compound & space group & system & theory & remark & net spin moment of the cell [μB] & largest spin moment on one atom [μB] \\
\hline
ordered AlP$_{0.25}$As$_{0.75}$ & Pm, no. 6 & neutral arsenic self-interstitial (As$_\text{i}$), 32-atom cell & rVV10 & doubtful: the moment doesn't fit the electron count, so bands are partly filled on this k-mesh & 0.732 & 0.121 \\